DFT results

1. CoLaNi<sub>4</sub> in #65: PBEsol average distance between Co and its 6 nearest neighbours 2.406 Å
2. YCoNi4 in Cmmm: PBEsol average distance between Co and its 6 nearest neighbours 2.378 Å